scheelite SrWO4 (space group I41/a), ε = +3% along [110], all other strain components zero by mBJ → CBM effective mass 3.78 m₀
monoclinic K4Pt2Te3Se (space group Cm), +1.6% biaxial strain in (100), no Poisson relaxation by r2SCAN meta-GGA (remark: doubtful) → CBM effective mass 0.42 m₀
KLu2NbO6 (space group P21/c) by DFT (PBEsol) → CBM effective mass 1.30 m₀
CdZnTe2 (space group Pna21), -1.2% uniaxial strain along [001] by BLYP+D3(BJ) → CBM effective mass 0.07 m₀
orthorhombic LiCu2TaSeS3 (space group Imm2) by DFT (PBEsol) → CBM effective mass 1.03 m₀
SrAg2C2O6 (space group P-3) by DFT-LDA → CBM effective mass 0.70 m₀
CaCd2S3 (space group C2/m) by HLE16 → CBM effective mass 0.52 m₀
SrSbVO5 (space group P-1) by r2SCAN meta-GGA → CBM effective mass 2.51 m₀
Bi2Ga2Te3S3 (space group Pm) by r²SCAN+rVV10 (remark: doubtful: the gap is so narrow that the bands may be inverted) → CBM effective mass 0.19 m₀
orthorhombic Pb2ZnS2Se (space group Cmc21) by DFT (PBEsol) → CBM effective mass 0.37 m₀
monoclinic C10F4N4S4 (space group P21/c) by rVV10 → CBM effective mass 4.10 m₀
La2S2HF (space group P-6m2) by TASK → CBM effective mass 0.52 m₀
C10H22Cl4Se2Sn (space group C2/c), at 1 GPa by TM (remark: doubtful) → CBM effective mass 4.26 m₀
C13H10N4O5 (space group C2), at 0.5 GPa by rVV10 (remark: doubtful: the k-points may have missed a band edge, or a crossing of bands) → CBM effective mass 3.82 m₀
triclinic C14H6Br2O2 (space group P-1), at 2 GPa by r²SCAN+D3(BJ) (remark: doubtful) → CBM effective mass 2.77 m₀
KGeP (space group P63mc) by HLE16 → CBM effective mass 0.19 m₀
orthorhombic AlB4N5 (space group Imm2) by BEEF-vdW (remark: doubtful) → CBM effective mass 0.42 m₀
orthorhombic CsRb2CdF5 (space group Immm), biaxially strained by -0.75% in the (100) plane by GLLB-SC → CBM effective mass 0.70 m₀
AsSeBr (space group P63mc) by r²SCAN+D3(BJ) → CBM effective mass 0.44 m₀
orthorhombic CTe2 (space group Pbcn) by r²SCAN+rVV10 (remark: doubtful) → CBM effective mass 0.66 m₀
monoclinic Hf2SnSSe5 (space group Cm) by SCAN+rVV10 (remark: doubtful: the gap is so narrow that the bands may be inverted) → CBM effective mass 0.44 m₀
triclinic C6H6Cl2N2O (space group P-1) by r²SCAN+D3(BJ) (remark: doubtful) → CBM effective mass 3.47 m₀
orthorhombic ordered Rb0.8Cs0.2I (space group Immm) by DFT (PBEsol) → CBM effective mass 0.33 m₀
Sr3Bi2S6 (space group R-3m) by r²SCAN+D3(BJ) → CBM effective mass 0.40 m₀